HSE06@PBE predicts that ordered NaTa0.5Nb0.5O3 (R3) has a calculated Eg (direct) of 4.508 eV.
HSE06@PBE gives a two-dimensional (2D) nanosheet of Se2SnZn a calculated Eg (direct) of 2.683 eV.